First-principles data

Hg2Mg3ZnS4Se2 in Pm, no. 6; r2SCANh (remark: doubtful: it includes the strain energy of another functional's geometry); ΔE_mix vs. R3m HgZn2S2Se and R3m HgMg2S2Se: 4.600 meV per atom
CsPN2 in Fd-3m, no. 227; PBEsol (remark: without LO-TO splitting); ω_max(Γ): 1186 cm^-1
ordered In0.4Al0.6P in I-4m2, no. 119, under 3 GPa; HSE06; computed smallest direct gap: 2.055 eV
RbNaTe in P4/nmm, no. 129; r2SCAN; average volume per atom: 37.5 Å3/atom
ZnO in I4cm, no. 108; HSE06; computed band gap Eg: 2.63 eV; vs observed: ZnO (phase not stated): band gap = 3.37 eV (intrinsic ZnO)
Ni3In2Ge in P6/mmm, no. 191; SCAN+rVV10; computed band gap Eg: 0.00 eV
Ba2Au4ZnGaIn2 in C222, no. 21, under biaxial strain of +2% in the (001) plane; r2SCAN; cell length a: 6.560 Å; lattice parameter b: 12.06 Å; c: 6.300 Å; mass density: 9.512 g/cm3; mean nearest-neighbour distance: 2.895 Å; shortest Ga–neighbor distance in the first coordination shell: 2.743 Å
ordered Hf0.5Ti0.5O2 in I4_1md, no. 109; r2SCAN (remark: without LO-TO splitting); ω_max(Γ): 813 cm^-1
AgInSn in I4mm, no. 107; LDA; formation enthalpy: 0.04 eV atom⁻¹
ordered CdSe0.25S0.5Te0.25 in Pm, no. 6; PBEsol; electron effective mass m*: 0.08 m₀
BaMg3SnN4 in Cm; PET-OMat-S (machine-learned potential); lowest zone-center optical phonon frequency (negative if imaginary): 63.80 cm^-1
ZrVNi2Ge4 in P4mm, no. 99; HSE06 (remark: doubtful); formation enthalpy: -0.47 eV atom⁻¹
Y4SeS3Cl4 in Fmm2, no. 42; r2SCAN+D3(BJ); maximum zone-centre vibrational frequency of the computational cell: 327.2 cm^-1; ΔE_mix vs. Pmmn YSCl and Pmmn YSeCl: 3.458 meV per atom
CaBi2O4 in R-3m; r2SCAN+rVV10; electron effective mass m*: 1.19 m₀
ordered CaSe0.8Te0.2 in I4/m, no. 87; PET-OMAD-S+D3(BJ) (machine-learned potential); lowest zone-center optical phonon frequency (negative if imaginary): 70.10 cm^-1
zinc-blende GaN; TASK; computed band gap Eg: 2.92 eV; vs observed: band gap = 3.3 eV (zincblende, 0 K)